Calculated properties

Q: What does HSE06 give for Ba1 In1 O5 Ta1 [C2/c]?
A: The shortest distance between two atoms is 1.978 Å.

Q: What does r2SCAN give for the (001) facet of C3 Cr2 Ti2 [C2/m] (4.8 Å thin film) (remark: doubtful: the cells may be in different spin or electronic states, so their differences needn't come from the stated change)?
A: The shortest distance between two atoms is 1.837 Å.

Task: estimate the PBEsol result for Co4 Ga3 Hf2 [C2/m].
Answer: shortest distance between two atoms 2.392 Å

Q: What does HSE06 give for Ca2Ta2O7 [C2/m]?
A: The shortest distance between two atoms is 1.833 Å.

Task: estimate the PBEsol result for PtSeTe [C2/m].
Answer: shortest distance between two atoms 2.527 Å

Q: What does HSE06 give for CaLa2HfO6 [P21/c]?
A: The shortest distance between two atoms is 2.071 Å.

Q: What does HSE06 give for Ba1 N4 W1 Zr1 [P2_1/m]?
A: The shortest distance between two atoms is 1.782 Å.

Task: estimate the HSE06 result for Al1 N7 Sc6 [C2/m].
Answer: shortest distance between two atoms 2.136 Å

Q: What does r2SCAN give for Au2 Pd1 Sn4 [C2/m]?
A: The shortest distance between two atoms is 2.727 Å.

Q: What does r2SCAN give for Cs1 Sb1 Sn1 [C2/m]?
A: The shortest distance between two atoms is 2.931 Å.

Q: What does PBEsol give for C2 Fe1 Y2 [C2/m]?
A: The shortest distance between two atoms is 1.833 Å.

Task: estimate the HSE06 result for Pb6S5Te [P2/m].
Answer: shortest distance between two atoms 2.960 Å

Q: What does r2SCAN give for VNi2Ge [P21/m]?
A: The shortest distance between two atoms is 2.317 Å.

Task: estimate the HSE06 result for KNaZnO2 [C2/c].
Answer: shortest distance between two atoms 1.973 Å

Task: estimate the HSE06 result for As1 Mg1 P1 Si1 [Cc].
Answer: shortest distance between two atoms 2.253 Å

Task: estimate the HSE06 result for NaAgF2 [C2/m].
Answer: shortest distance between two atoms 2.049 Å